We ran HSE06 on tellurium at the chlorine position (Te_Cl) in tetragonal Rb2AgCuBr4Cl2 in I4/mmm, tetragonal (1-in-8 replacement) (remark: doubtful) and found that its calculated widest gap near the Fermi level is 0.429 eV and its net spin moment of the cell is 0.998 μB.